Calculated properties

W₆S₈TeSe₃ in Cm, no. 8 / rev-vdW-DF2 / mean electron effective mass: 0.44 electron masses
Ta₂MgSe₂S₂ in Pnnm, no. 58 / r2SCAN (remark: doubtful) / mean electron effective mass: 0.61 electron masses
Pb₆Te₃SeS₂ in Pmmm, no. 47 / r2SCAN (remark: doubtful) / mean electron effective mass: 0.18 electron masses
BaTlAs in P3m1 / optB88-vdW / mean electron effective mass: 0.31 electron masses
BiRb₃S₄ in I-43m, no. 217 / HSE06 / mean electron effective mass: 0.73 electron masses
HgMgTe₂ in I-42d, no. 122 / PBEsol / mean electron effective mass: 0.08 electron masses
CdMgCa₂Sr₂P₄ in Cm, no. 8 / OFR2 / mean electron effective mass: 0.37 electron masses
InGa3P2Sb2 in C2 / PBEsol+D3(BJ) / mean electron effective mass: 0.04 electron masses
beta-sodium disulfide / PBEsol / mean electron effective mass: 0.49 electron masses
Bi₄GaIn₃Ba₄ in P3m1, no. 156 / r2SCAN / mean electron effective mass: 0.45 electron masses
Hf3S5Te in P31m, sheet, 2 layers / LDA / mean electron effective mass: 0.41 electron masses
SiSbTe3 in R-3 / r2SCAN+D3(BJ) / mean electron effective mass: 0.14 electron masses
orthorhombic potassium niobate / HSE06 / mean electron effective mass: 0.53 electron masses
Pb2TiRuO6 in Pm / HSE06+D3 / mean electron effective mass: 1.46 electron masses
AgBaI₃ in C2/m, no. 12 / r2SCAN / mean electron effective mass: 0.35 electron masses
LiK₇O₄ in P-43m, no. 215 / PBEsol / mean electron effective mass: 0.41 electron masses
FeSeS in P2₁3, no. 198 / LDA / mean electron effective mass: 0.50 electron masses
HfSrBaSe₄ in Pm, no. 6 / BEEF-vdW / mean electron effective mass: 0.66 electron masses
VIn₃O₄ in Imm2, no. 44 / vdW-DF-C09 / mean electron effective mass: 0.50 electron masses
Cd₅SeTe₄ in Imm2, no. 44 / r2SCAN / mean electron effective mass: 0.09 electron masses
SnW₂S₅Te in Cm, no. 8 / r2SCAN / mean electron effective mass: 1.29 electron masses
Cu₂Cr₂SbS₆ in C2/m, no. 12 / PBEsol (remark: doubtful) / mean electron effective mass: 0.61 electron masses
NaLiMnBr4 in I-4 / r2SCAN (remark: doubtful: two programs disagree under PBEsol) / mean electron effective mass: 4.10 electron masses
HfTl₂Se₃ in P2₁/m, no. 11 / rVV10 (remark: doubtful) / mean electron effective mass: 0.62 electron masses